Computed values

| Crystal | Case | Method | Remark | Result |
|---|---|---|---|---|
| reaction NH$_2$* + O* → NH* + OH* on the W(110) surface | - | r2SCAN+rVV10//rev-vdW-DF2 | not checked against measurements | reaction energy (each species adsorbed separately) 0.24 eV |
| the reaction Al(CH3)2Cl* → Al(CH3)Cl* + CH3* on Al/Sc-terminated Al3Sc(111) | - | RPBE//rev-vdW-DF2 | this method puts whole depositions too far uphill | reaction energy (each species adsorbed separately) -0.05 eV |
| NH$_3$* + F* → NH$_2$* + HF* on Mo(110) predosed to 7.1 F per nm² | simulation cell of 1.12 nm² in the surface plane | r2SCAN+rVV10//rev-vdW-DF2 | not checked against measurements; the layer rearranges into a higher form than its reference, and a lower one may exist; an adsorbed state may be short-lived | reaction energy (each species adsorbed separately) 0.79 eV |
| SiH$_2$I$_2$* → SiH$_2$I* + I* on the Si/Ti-terminated C54-TiSi$_2$(131) surface (lattice parameters a < b < c) | - | RPBE//rev-vdW-DF2 | not checked against measurements; an adsorbate has partly split | reaction energy (each species adsorbed separately) -1.15 eV |
| Re(0001) whose terrace holds 5.7 Cl atoms per nm² | etch step *ReCl3 + *Cl → ReCl4(g) (the Re is an adatom, and takes Cl from the terrace), lateral cell area of 1.05 nm² | r2SCAN+rVV10 | not checked against measurements; the open-shell product is less sure | reaction energy (to the separated products) 4.59 eV; desorption energy of the gaseous product 4.60 eV; desorption energy of the gaseous product (from its lowest adsorbed form found) 4.98 eV |
| Cu(100) whose terrace holds 1.0 F atoms per nm² | etch step *CuF + *F → CuF2(g) (the Cu is an adatom, and takes F from the terrace), lateral cell area of 1.01 nm² | rev-vdW-DF2//r2SCAN+rVV10 | not checked against measurements; its electronic state is in doubt; the open-shell product is less sure | reaction energy (to the separated products) 2.84 eV; desorption energy of the gaseous product 3.01 eV |
| reaction tmeda* → CH3N(CH3)CH2CHN(CH3)CH3* + H* on Ni-terminated δ-Ni2Si(100) (axes b < a < c) | tmeda: tetramethylethylenediamine | optB88-vdW//rev-vdW-DF2 | not checked against measurements | reaction energy (each species adsorbed separately) 0.49 eV |
| EtCp(ads) + O(ads) → cyclo[C(CHCH$_3$)CHCHCHCH](ads) + OH(ads) on Ru(0001) | - | rev-vdW-DF2 | not checked against measurements | reaction energy (each species adsorbed separately) 0.10 eV |
| otherwise clean mixed-dimer InP(001)-(2×4) surface | reaction C2H5* → H* + C2H4(g) (β-hydride elimination; the group's β H atom goes to a surface P atom that is bonded to its site) at the two atoms of one dimer (In-C2H5 and bare P), 2.77 nm² slab cell | RPBE//r2SCAN+rVV10 | not checked against measurements | reaction energy (to the separated products) 0.49 eV; reaction energy (to the adsorbed products, before desorption) 0.79 eV; desorption energy of the gaseous product -0.30 eV |
| bare (0001) face of cobalt | reaction HfCp(OMe)3 → Hf(C5H5)(OMe)2* + OMe* (HfCp(OMe)3 = (cyclopentadienyl)trimethoxohafnium), lateral cell area: 0.84 nm² | RPBE//r2SCAN+rVV10 | not checked against measurements | reaction energy (from the separated reactants to the adsorbed products, with the surface annealed) 0.90 eV |
| dissociation step *Rh(CH$_2$CHCH$_2$)(CO)$_2$ → *Rh(CO)$_2$ + *CH$_2$CHCH$_2$ on the (110) facet of RhAl terminated by both Al and Rh | - | RPBE//rev-vdW-DF2 | this method puts whole depositions too far uphill | reaction energy (each species adsorbed separately) -0.15 eV |
| decomposition step of surface-bound cyclic CH$_2$CH$_2$CH$_2$CH$_2$CH$_2$CH$_2$CH$_2$CH to cyclic CH$_2$CH$_2$CH$_2$CH$_2$CH$_2$CH$_2$CHCH plus adsorbed H on Al/Ir-terminated IrAl(110) | - | r2SCAN+rVV10//rev-vdW-DF2 | not checked against measurements | reaction energy (each species adsorbed separately) -0.90 eV |
| reaction Zr(CH2)* → Zr* + CH2* on Si-terminated ZrSi2(021) (axes c < a < b) | - | rev-vdW-DF2 | this method puts whole depositions too far uphill | reaction energy (each species adsorbed separately) -0.04 eV |
| OH-terminated amorphous SiO$_2$ (4.1 OH nm⁻²) | reaction PhCOOH → C7H5O2* + H* (by O-H scission, opening one of the surface's Si-O bonds; PhCOOH = benzoic acid), lateral cell area: 1.45 nm² | rev-vdW-DF2//r2SCAN+rVV10 | not checked against measurements; one patch of a glass that a learned potential made; the slab has a lower form | reaction energy (from the separated reactants to the adsorbed products) -0.50 eV |
| Cl-terminated Si(100)-(2×1), one Cl per surface dimer atom | reaction Ru(dmbd)(CO)3 → Ru(dmbd)(CO)2* + CO (Ru(dmbd)(CO)3 = tricarbonyl(2,3-dimethylbutadiene)ruthenium), lateral cell area: 1.18 nm² | HSE06-D3(BJ)//r2SCAN+rVV10 | not checked against measurements | reaction energy (from the separated reactants to the adsorbed products) 1.03 eV; reaction energy (from the separated reactants to the separated products) 1.21 eV; desorption energy of the gaseous product 0.18 eV |
| decomposition of surface-bound N$_2$H$_4$ to 2 surface-bound NH$_2$ fragments on the Rh(111) facet | - | r2SCAN+rVV10//rev-vdW-DF2 | not checked against measurements; the slab's lower magnetic state isn't used | reaction energy (each species adsorbed separately) -1.44 eV |